Compound & Symmetry & Method & ΔH$_{f}$ [eV atom⁻¹] & experimental value \\
\hline
N$_{4}$Sr$_{2}$TiV & P4mm & r2SCAN & -1.4 & - \\
O$_{2}$Sn & P321 & r2SCAN+rVV10 & -1.9 & O2Sn (tetragonal, P42/mnm): formation enthalpy = -1.995 eV/atom (298.15 K) \\
C$_{2}$Hf$_{2}$MgTa$_{2}$ & I4/mmm & r2SCAN & -0.6 & - \\
In$_{2}$N$_{3}$Y & Cmc2$_{1}$ & r2SCAN & -0.6 & - \\
MoP$_{5}$Pt$_{3}$ & Pca2$_{1}$ & r2SCAN+rVV10 & -0.6 & - \\
Mg3Ta2N4 & Cm & r2SCAN & -1.2 & - \\
CN$_{4}$Ti$_{5}$ & I4/m & r2SCAN & -1.8 & - \\
FeIn$_{4}$Si$_{5}$ & P6$_{3}$/mmc & r2SCAN & 0.2 & - \\